First-principles data

## AgS$_{2}$ (Pa$\bar{3}$), (0 0 1)-oriented surface, 6.1 Å film
vdW-DF-cx results
surface energy γ: 0.54 J/m2

## Cu$_{3}$Ag$_{4}$ (C2/m), (1 0 0)-oriented surface, 9.4 Å film
TM results
remark: doubtful: it includes the strain energy of another functional's geometry
surface energy γ: 1.50 J/m2

## Cu$_{2}$SiTe$_{3}$ (Imm2), (1 0 0)-oriented surface, 6.3 Å film
r2SCAN results
surface energy γ: 0.31 J/m2

## In$_{3}$Pt$_{2}$Y$_{2}$ (C2/m), (0 0 1)-oriented surface, 6.8 Å film
PET-MAD-S 1.6 (machine-learned potential) results
surface energy γ: 1.14 J/m2

## Pb3Sn2S3Se2 (I4mm), (110) surface, 11.8 Å film
PBEsol results
surface energy γ: 0.20 J/m2

## PdCa$_{3}$ (Pnma), (0 1 0)-oriented surface, 9.6 Å film
r2SCAN results
surface energy γ: 0.54 J/m2

## Hf$_{3}$ZrC$_{2}$Sn$_{2}$ (P3m1), (11$\bar{2}$0)-oriented surface, 8.3 Å film
r2SCAN+D3(BJ)-ATM results
remark: doubtful: it includes the strain energy of another functional's geometry
surface energy γ: 2.28 J/m2

## Mo$_{6}$Ta (I4/mmm), (1 0 0)-oriented surface, 4.7 Å film
SevenNet-0 (machine-learned potential) results
surface energy γ: 3.10 J/m2

## Heusler AlNi$_{2}$Ta, (1 1 0)-oriented surface, 8.4 Å film
SevenNet-l3i5 (machine-learned potential) results
surface energy γ: 1.68 J/m2

## Al$_{4}$Ca (I4/mmm), (1 0 0)-oriented surface, 10.7 Å film
HSE06 results
remark: doubtful: it includes the strain energy of another functional's geometry
surface energy γ: 0.84 J/m2

## ordered Mg$_{0.5}$Cd$_{0.5}$Te (Pmn2$_{1}$), (1 1 0)-oriented surface, 11.9 Å film
vdW-DF3-opt1 results
remark: doubtful: it includes the strain energy of another functional's geometry
surface energy γ: 0.36 J/m2

## Ru3Ni (P-6m2), (11-20) surface, 5.3 Å film
r2SCAN results
remark: doubtful
surface energy γ: 3.15 J/m2

## Ga$_{2}$Sc$_{2}$La (I4/mmm), (1 0 0)-oriented surface, 8.8 Å film
r2SCAN+SOC results
surface energy γ: 1.28 J/m2

## RuAsTe (P2$_{1}$/c), (0 0 1)-oriented surface, 14.7 Å film
PBEsol results
surface energy γ: 1.22 J/m2

## zirconium dioxide (C2/m), (0 1 0)-oriented surface, 11.8 Å film
LDA results
remark: doubtful: it includes the strain energy of another functional's geometry
surface energy γ: 1.53 J/m2
expt.: ZrO2 (monoclinic, P21/c): mean surface energy = 3.4 J/m² (surface enthalpy, anhydrous surface, averaged over facets, calorimetry on nanoparticles)

## Bi$_{7}$La$_{3}$ (Cmmm), (1 0 0)-oriented surface, 9.7 Å film
r2SCAN+SOC results
remark: doubtful: it includes the strain energy of another functional's geometry
surface energy γ: 0.36 J/m2